DFT results

## ordered BaAl<sub>0.5</sub>Ga<sub>1.5</sub>Se<sub>4</sub> (Pm)
r2SCAN results
density: 4.615 g/cm³
mean distance to the nearest neighbour: 2.546 Å
lattice constant a: 6.276 Å
lattice constant b: 11.47 Å
lattice constant c: 6.512 Å
β of the conventional cell: 118.8 °

## Ni2Pt2TiSi3 (P2)
r2SCAN results
density: 10.05 g/cm³
mean distance to the nearest neighbour: 2.461 Å
lattice constant a: 4.667 Å
lattice constant b: 5.141 Å
lattice constant c: 4.712 Å
β of the conventional cell: 110.8 °

## AgF<sub>5</sub>HSb (I4mm)
r2SCAN results
density: 3.766 g/cm³
mean distance to the nearest neighbour: 1.868 Å
lattice constant a: 6.062 Å
lattice constant c: 7.815 Å
mean distance from F to its nearest neighbour: 1.928 Å
mean distance from H to its nearest neighbour: 1.751 Å

## CuAg4 (Immm)
r2SCAN results
density: 10.16 g/cm³
mean distance to the nearest neighbour: 2.781 Å
mean distance from Cu to its 12 nearest neighbours: 2.804 Å

## ordered Ti<sub>4</sub>Al<sub>1.5</sub>Ga<sub>1.5</sub> (C2/m)
r2SCAN results
density: 5.046 g/cm³
mean distance to the nearest neighbour: 2.553 Å
lattice constant a: 10.21 Å
lattice constant b: 9.811 Å
lattice constant c: 5.102 Å
β of the conventional cell: 120.0 °

## Al<sub>4</sub>Ga<sub>3</sub>LaO<sub>12</sub> (Cm)
HSE06 results
density: 4.655 g/cm³
mean distance to the nearest neighbour: 1.825 Å
lattice constant a: 10.94 Å
lattice constant b: 6.177 Å
lattice constant c: 7.294 Å
β of the conventional cell: 110.3 °

## CaCu<sub>2</sub>Pd<sub>2</sub>Zn<sub>2</sub> (Imm2)
r2SCAN results
density: 7.791 g/cm³
mean distance to the nearest neighbour: 2.547 Å
lattice constant a: 5.049 Å
lattice constant b: 6.588 Å
lattice constant c: 6.546 Å
mean distance from Cu to its 11 nearest neighbours: 2.755 Å

## AuCu<sub>2</sub>Pd<sub>3</sub>Sn<sub>8</sub> (Pm)
r2SCAN results
density: 8.904 g/cm³
mean distance to the nearest neighbour: 2.671 Å
lattice constant c: 9.454 Å
β of the conventional cell: 105.2 °
mean distance from Pd to its 8 nearest neighbours: 2.759 Å
mean distance from Au to its 8 nearest neighbours: 2.828 Å

## Al<sub>9</sub>Ir<sub>3</sub>Mo<sub>7</sub>Pt<sub>3</sub>W<sub>2</sub> (P1)
r2SCAN results
density: 11.21 g/cm³
mean distance to the nearest neighbour: 2.509 Å
lattice constant a: 6.947 Å
lattice constant b: 6.964 Å
lattice constant c: 8.626 Å
mean distance from Mo to its 12 nearest neighbours: 2.825 Å

## CdCuMg<sub>2</sub>Si<sub>2</sub>TiZn<sub>2</sub> (Amm2)
r2SCAN results
density: 5.211 g/cm³
mean distance to the nearest neighbour: 2.576 Å
lattice constant a: 3.957 Å
lattice constant b: 10.86 Å
lattice constant c: 6.814 Å
mean distance from Mg to its 15 nearest neighbours: 3.072 Å

## SSe<sub>2</sub>Zn<sub>3</sub> (I-4m2)
PBEsol results
density: 5.015 g/cm³
mean distance to the nearest neighbour: 2.387 Å
mean distance from S to its 4 nearest neighbours: 2.345 Å

## ordered Mg<sub>0.5</sub>Cd<sub>1.5</sub>SnO<sub>4</sub> (Pm)
HSE06 results
density: 7.073 g/cm³
mean distance to the nearest neighbour: 2.102 Å
lattice constant a: 5.462 Å
lattice constant b: 3.159 Å
lattice constant c: 9.891 Å
β of the conventional cell: 90.13 °

## AgAuCu<sub>12</sub>Ga<sub>2</sub> (Imm2)
PBEsol results
density: 10.06 g/cm³
mean distance to the nearest neighbour: 2.559 Å
lattice constant a: 5.213 Å
lattice constant b: 8.474 Å
lattice constant c: 9.017 Å
mean distance from Au to its 12 nearest neighbours: 2.618 Å

## PbSSe<sub>2</sub>Sn<sub>3</sub>Te (I4/mmm)
r2SCAN results
density: 6.399 g/cm³
mean distance to the nearest neighbour: 2.966 Å
lattice constant a: 6.128 Å
lattice constant c: 24.36 Å
mean distance from Sn to its 6 nearest neighbours: 3.054 Å
mean distance from Pb to its 6 nearest neighbours: 3.071 Å

## ordered Ba<sub>0.5</sub>Sr<sub>0.5</sub>PtSn<sub>3</sub> (Amm2)
r2SCAN results
density: 8.244 g/cm³
mean distance to the nearest neighbour: 2.842 Å
lattice constant a: 6.933 Å
lattice constant b: 6.944 Å
lattice constant c: 11.11 Å
mean distance from Ba to its 17 nearest neighbours: 3.727 Å

## Al<sub>4</sub>GaInSe<sub>3</sub>Te<sub>3</sub> (Cm)
r2SCAN+D3(BJ) results
density: 4.324 g/cm³
mean distance to the nearest neighbour: 2.519 Å
lattice constant a: 17.40 Å
lattice constant b: 3.969 Å
lattice constant c: 10.56 Å
β of the conventional cell: 106.2 °

## CdSe<sub>2</sub>Tl<sub>2</sub> (Pbam)
r2SCAN results
density: 7.332 g/cm³
mean distance to the nearest neighbour: 2.727 Å
lattice constant b: 11.73 Å
lattice constant c: 4.168 Å
mean distance from Cd to its 2 nearest neighbours: 2.477 Å

## Cu<sub>4</sub>FeS<sub>2</sub>Se<sub>2</sub> (Fmm2)
r2SCAN results
density: 5.494 g/cm³
mean distance to the nearest neighbour: 2.314 Å
lattice constant a: 7.612 Å
lattice constant b: 7.754 Å
lattice constant c: 10.90 Å
mean distance from S to its 5 nearest neighbours: 2.298 Å

## Mo<sub>3</sub>PtSe<sub>4</sub>Te<sub>4</sub> (R3m)
r2SCAN results
density: 7.572 g/cm³
mean distance to the nearest neighbour: 2.575 Å
lattice constant a: 7.290 Å
lattice constant c: 18.72 Å
mean distance from Se to its 3 nearest neighbours: 2.501 Å

## Ba3SrRhAu (Pmm2)
r2SCAN results
density: 5.863 g/cm³
mean distance to the nearest neighbour: 3.215 Å
lattice constant a: 5.313 Å
lattice constant b: 5.501 Å
lattice constant c: 7.748 Å
mean distance from Sr to its 10 nearest neighbours: 3.634 Å

## CoNi7 (Fm-3m)
PBEsol results
density: 9.404 g/cm³
mean distance to the nearest neighbour: 2.448 Å
lattice constant a: 6.923 Å
mean distance from Ni to its 12 nearest neighbours: 2.448 Å
mean distance from Co to its 12 nearest neighbours: 2.448 Å

## ordered Cs<sub>0.5</sub>RbKLi<sub>0.5</sub>Bi (R-3m)
HSE06 results
density: 3.891 g/cm³
mean distance to the nearest neighbour: 3.378 Å
lattice constant a: 6.280 Å
lattice constant c: 30.25 Å
mean distance from Rb to its 14 nearest neighbours: 4.112 Å
mean distance from Cs to its 14 nearest neighbours: 4.104 Å

## ordered Hg<sub>0.4</sub>Zn<sub>0.6</sub>Se<sub>0.4</sub>S<sub>0.2</sub>Te<sub>0.4</sub> (Cm)
HSE06 results
density: 6.413 g/cm³
mean distance to the nearest neighbour: 2.511 Å
lattice constant a: 14.08 Å
lattice constant b: 4.236 Å
lattice constant c: 10.44 Å
β of the conventional cell: 119.8 °

## Mn3Cr8Si5 (Pm-3m)
PBEsol results
remark: doubtful
density: 6.531 g/cm³
mean distance to the nearest neighbour: 2.453 Å
lattice constant a: 5.681 Å
mean distance from Cr to its 14 nearest neighbours: 2.623 Å